With rev-vdW-DF2, we obtain for CoCp2 adsorbed on Co/Si-terminated CoSi(100) precovered with 10.2 H per nm² (1.56 nm² surface supercell) (remark: includes a transfer of charge that depends on the cell, and is probably overstated) a net Bader charge of the adsorbate of 0.58 e, a ΔWF on adsorption of -1.81 eV and a wavenumber of the stiffest harmonic adsorbate mode of 3153 1/cm. Calculations on CH<sub>3</sub>OH* on tmm-precovered Ru(10-15) (2.2 tmm/nm²) (1.35 nm² cell, tmm: trimethylenemethane) with rev-vdW-DF2 (remark: the layer rearranges into a lower form than its reference; the layer has a lower arrangement that the search missed; the search may have missed a lower arrangement of the layer) yield a net Bader charge of the adsorbate of -0.03 e, a ΔWF on adsorption of -0.24 eV and a wavenumber of the stiffest harmonic adsorbate mode of 3141 1/cm. Calculations on SiH<sub>2</sub>I<sub>2</sub> on NiSi(111) with mixed Ni/Si termination and a Me-amd precoverage of 1.9 per nm² (1.54 nm² cell, Me-amd: N,N'-dimethylacetamidinate) with rev-vdW-DF2 (remark: a pose with a barely broken bond is lower; an adsorbed state may be short-lived; it may split as it lands; the search may have missed a lower arrangement of the layer) yield a net Bader charge of the adsorbate of -0.06 e, a ΔWF on adsorption of 0.18 eV and a wavenumber of the stiffest harmonic adsorbate mode of 2263 1/cm. Calculations on Ir(CH<sub>2</sub>CHCH<sub>2</sub>)<sub>3</sub> adsorbed on Ir(111) with a precoverage of 3.1 CH<sub>2</sub>CHCH<sub>2</sub> nm⁻² (1.61 nm² surface supercell) with rev-vdW-DF2 yield a net Bader charge of the adsorbate of -0.16 e, a ΔWF on adsorption of 0.11 eV and a wavenumber of the stiffest harmonic adsorbate mode of 3109 1/cm. With rev-vdW-DF2, we obtain for adsorbed SiCl<sub>3</sub> on the Si-terminated (111) surface of NiSi<sub>2</sub> at a preadsorbed Si coverage of 13.0 atoms nm⁻² (1.15 nm² surface supercell) (remark: the surface itself rearranges) a net Bader charge of the adsorbate of -0.28 e, a ΔWF on adsorption of 0.22 eV and a wavenumber of the stiffest harmonic adsorbate mode of 549 1/cm. With rev-vdW-DF2, we obtain for MoO<sub>2</sub>I<sub>2</sub>* on Si-precovered Mo(321), 5.4 Si nm⁻² (1.11 nm² surface supercell) (remark: it may split as it lands) a net Bader charge of the adsorbate of -2.43 e, a ΔWF on adsorption of -0.03 eV and a wavenumber of the stiffest harmonic adsorbate mode of 585 1/cm. With r2SCAN+rVV10, we obtain for SiH2(NHtBu)2 adsorbed on bare wurtzite ZnO(10-10) (non-dissociative adsorption, θ = 0.54 nm⁻²) (remark: at best metastable, as a reacted form is lower in r2SCAN+rVV10) a net Bader charge of the adsorbate of 0.36 e and a vacuum level shift ΔE<sub>vac</sub> due to adsorption of -0.59 eV. Calculations on InMe3 adsorbed on bare amorphous Al2O3 (non-dissociative adsorption, θ = 0.90 nm⁻²) with r2SCAN+rVV10 (remark: partly dissociated, with a bond stretched by over 18%; one small patch, and a learned potential made the glass; at best metastable, as a reacted form is lower in r2SCAN+rVV10) yield a net Bader charge of the adsorbate of -0.03 e and a vacuum level shift ΔE<sub>vac</sub> due to adsorption of -0.68 eV.